Q: What does r2SCAN+U+rVV10 give for FeWO4Cl (P4/nmm)?
A: The mass density is 4.92 g/cm3 and the ΔE vs. competing phases is 53 meV/atom.

Q: What does r2SCAN give for SmPt2Si2 (P4/nmm)?
A: The average volume per atom is 17.5 A^3/atom.

Q: What does r2SCAN give for tetragonal spinel cadmium manganite?
A: The formation energy per atom is -1.87 eV/atom.

Q: What does r2SCAN+U give for CuZnW2O8 (P1)?
A: The average volume per atom is 11.0 A^3/atom.

Q: What does r2SCAN give for the (013) TaFeP surface (Pnma) (no spin)?
A: The work function Φ is 4.31 eV.

Q: What does r2SCAN give for Ir3Sn7 (Im-3m)?
A: The modulus of elasticity in shear is 73 GPa and the E-modulus is 185 GPa.

Q: What does r2SCAN give for La3YO6 (R-3)?
A: The modulus of elasticity in shear is 46 GPa and the E-modulus is 122 GPa.

Q: What does r2SCAN+rVV10 give for RbZnCl3 (Cmc21)?
A: The modulus of elasticity in shear is 7 GPa and the E-modulus is 17 GPa.

Task: estimate the r2SCAN with spin-orbit coupling in second variation result for Ru2MnAl (Fm-3m).
Answer: μ_orb of the most magnetic atom (r2SCAN) 0.023 Bohr magnetons

Task: estimate the r2SCANh result for Ba2InSbO6 (Fm-3m).
Answer: average volume per atom 14.1 A^3/atom

Q: What does r2SCAN+U give for cubic LaCuO3?
A: The computed band gap Eg is 0.39 eV.

Task: estimate the r2SCAN result for W2As3 (C2/m).
Answer: average volume per atom 17.5 A^3/atom

Q: What does a photovoltaic cell's simulation (drift-diffusion, with HSE06's gap and AMSET on r2SCAN's bands) give for Ca2CdAs2 (Cmc21)?
A: The monochromatic cell efficiency η at 405 nm is 29.7 %, the fill factor under 405 nm laser illumination is 84 %, the Jsc/Pin (405 nm laser) is 327 mA/W and the open-circuit voltage (VOC) at a laser wavelength of 405 nm is 1.08 V.

Q: What does r2SCAN give for the (132) surface of ZrTi2Ni (Cmcm) (no spin)?
A: The work function Φ is 3.73 eV.

Q: What does HSE06 give for CaSi7N10 (Pc)?
A: The computed minimum direct energy gap is 5.23 eV, the mass density is 2.94 g/cm3 and the ΔE vs. competing phases is 52 meV/atom.

Q: What does r2SCAN give for PdCdSb (F-43m)?
A: The compression modulus is 94 GPa.

Q: What does r2SCAN give for NdRhIn2 (Cmcm) (remark: 4f levels left out)?
A: The computed band gap Eg is 0.00 eV.

Q: What does r2SCAN give for the (10-17) NaScS2 surface (R-3m)?
A: The surface energy per unit area is 0.56 J/m^2.

Q: What does PBEsol+DMFT at 600 K give for Sr3Fe2O5 (Immm)?
A: The share of the density of states projected onto magnetic ions at the poorer edge of that gap is 73 %.

Task: estimate the r2SCAN result for the (01-15) Fe2Ir3 surface (R-3m).
Answer: work function Φ 5.22 eV

Q: What does optB86b-vdW give for Bi2Sn3Se6 (Pnma)?
A: The formation energy per atom is -0.41 eV/atom.

Task: estimate the r2SCAN result for Fe13Pt3 (Pm-3m).
Answer: compression modulus 194 GPa

Task: estimate the r2SCAN+U result for AgMnF6 (P-1).
Answer: mass density 4.53 g/cm3 and ΔE vs. competing phases -54 meV/atom

Q: What does r2SCAN give for the (121) HgSbP surface (I212121)?
A: The surface energy per unit area is 0.33 J/m^2.